First-principles data

Si(100)-(2×1), with one F on each dimer atom, one impact of a neutral 50 eV Ar atom, incident along the normal, aimed at a point 0.1 Å from the middle of the widest gap between the top atoms, on a line that passes 1.89 Å from Si 1.2 Å below the top and 0.15 Å from Si 2.5 Å below the top, slab at 0 K, at the moment of the greatest force on the projectile / r2SCAN meta-GGA (remark: not checked against measurements; one trajectory, not a mean) / E_pot − E_pot(slab at rest, projectile at ∞) 24.22 eV